- Li$_6$ZnCl$_8$ (space group No. 225): GGA-PBE formation energy -1.70 eV/atom
- SnGe (space group F-43m): GGA-PBE (remark: doubtful: it includes the strain energy of another functional's geometry) formation energy 0.04 eV/atom
- Cd$_2$InFeO$_5$ (space group No. 194): PBE+U formation energy -1.58 eV/atom
- HfSiC2 (space group P63mc): SCAN (remark: doubtful: it includes the strain energy of another functional's geometry) formation energy -0.16 eV/atom